rock-salt thulium(II) telluride, 4f electrons in the valence by PBE+U → highest Γ phonon frequency (with NAC) 135 cm-1, LO(Γ) frequency 135 cm-1 [lab value: zone-centre LO phonon 146 cm⁻¹ (IR reflectivity)]
lithium metagermanate (Cmc2₁, No. 36) by r²SCAN → highest Γ phonon frequency (with NAC) 922 cm-1